First-principles data

Within LDA, H-LaBO3 (space group P21/m) is found to have a computed band gap of 4.01 eV.

Within HSE06@PBE, the (100) face of tetragonal hafnium dioxide (8.9 Å film) is found to have a computed band gap of 4.86 eV. Measurements on bulk HfO2 (phase not stated) find a band gap of 5.5 eV (approximate).

The (110) surface of beta-LiPb (space group Pm-3m) (9.9 Å film) was studied in PBEsol, where its computed band gap equals 0.00 eV.

Within PBEsol, Pb3C2Ge (space group C2221) is found to have a computed band gap of 0.00 eV.

La₄Zr₂SiO₁₂ (space group R-3, no. 148) was studied in HSE06@PBE, where its computed band gap equals 6.25 eV.

ScGe₂SbSe₅ (space group P3m1, no. 156) was studied in rev-vdW-DF2, where its computed band gap equals 0.60 eV.

Within PBE, the (11-20) face of CdHgAsI (space group R3m, no. 160) (4.6 Å film) is found to have a computed band gap of 1.97 eV.

alpha-rubidium tetrafluoroaluminate (space group P4/mbm, no. 127) was studied in HSE06, where its computed band gap equals 9.10 eV.